First-principles data

Calculations on CaZr4S8 (C2/m) with r2SCAN meta-GGA yield a cell volume per atom of 24.4 A^3/atom.